Calculations on C15H10CsNO5 [P21] with r2SCAN+rVV10 yield a Pugh's ratio B/G of 3.38, a longitudinal sound velocity of 3.48 km s⁻¹, a shear-wave speed c_s of 1.61 km s⁻¹, an average sound velocity of 1.81 km s⁻¹, a T_Debye of 247 K and a minimum lattice thermal conductivity of 0.78 W/m·K.